(CH3)2NNH2* → CH3N(CH2)NH2* + H* on Ru(0001) precovered with 5.9 Cl/nm², slab area 1.02 × 10⁻¹⁴ cm² per cell / harmonic transition-state theory on optB88-vdW//rev-vdW-DF2 (remark: the same calculation in rev-vdW-DF2 missed its lab check on clean surfaces' barriers; may be too fast, as any rise to the separated fragments isn't counted) / log10 of the forward rate constant in s⁻¹ (200 °C): 7.2 / log10 of the forward rate constant in s⁻¹ (300 °C): 8.0 / log10 of the forward rate constant in s⁻¹ (400 °C): 8.6